Computed values

| Crystal | Symmetry | Case | Method | Calculated energy gap [eV] |
|---|---|---|---|---|
| TiIrRhAl6 | P4mm | - | HISS | 0.0 |
| RhCu2Ga | P4/mmm | - | DFT-HSE06 | 0.0 |
| Be2Hg2STe3 | Pmm2 | -2% biaxial strain in the (001) plane | vdW-DF2 | 0.0 |
| Al4C2SSe | I-4 | +1.8% shear strain between [100] and [001] | DFT (LDA) | 1.4 |
| Ag2Au2Al | C2/m | - | DFT-HSE06 | 0.0 |
| AlBN2 | P3m1 | external pressure of 5 GPa | DD-r2SCANH | 6.4 |
| La2CuGaAl6 | P4mm | - | LAK | 0.0 |
| Ta7Mo | Cmmm | under biaxial strain of -0.8% in the (010) plane | DFT-HSE06 | 0.0 |